## H-terminated Si(111) (one H per surface Si atom), etch step (*Si)SiHCl2 → *SiCl + SiHCl(g) (SiHCl leaving), periodic slab with a lateral area of 1.15 nm²
r2SCAN+rVV10 results
change in the cell's outward dipole (after the step, with any gaseous product gone, from the surface before the step): 0.03 e Å

## OH-terminated SiO<sub>2</sub>(101) (α-cristobalite, single silanols, 4.9 OH nm⁻²), etch step (*O)SnF3 + HCl(g) → *OH + SnClF3(g) (HCl breaking the last Sn-O back bond; once the site has reacted with 2 HF; Sn in place of the reacting Si atom; the site also has a dative bond to *OH), periodic slab with a lateral area of 1.63 nm²
r2SCAN+rVV10 results
change in the cell's outward dipole (after the step, with any gaseous product gone, from the surface before the step): 0.63 e Å

## β-Si<sub>3</sub>N<sub>4</sub>(0001) (NH<sub>2</sub>: 6.0 nm⁻², NH: 6.0 nm⁻²), etch step (*N)2(*NH)Si(OCH3) + HF(g) + H2O(g) → (*N)2SiF(OCH3)···*NH2 + H2O(g) (HF adding across the Si-N back bond (to *NH), with H2O as the proton's relay), periodic slab with a lateral area of 1.50 nm²
r2SCAN+rVV10 results
change in the cell's outward dipole (after the step, with any gaseous product gone, from the surface before the step): -0.05 e Å

## otherwise saturated H/Si(001)-(2×1) surface, reaction SnH3* + H* → SnH2* + H2(g) (elimination from an adsorbed fragment; the group's H leaves with the other site's H) at the two atoms of one dimer (Ge-SnH3 and Ge-H), periodic cell with a 2.36 nm² cross section
r2SCAN+rVV10 results
change in the cell's outward dipole (at the transition state, from the surface before the step): 0.39 e Å
Hirshfeld charge of the reacting Ge atom (at the transition state): -0.05 e
Hirshfeld charge of the reacting Sn atom (at the transition state): 0.43 e